Computed values

LDA predicts that In4 S7 Se1 (space group Cm) (remark: doubtful: it includes the strain energy of another functional's geometry) has a formation energy of -0.46 eV/atom.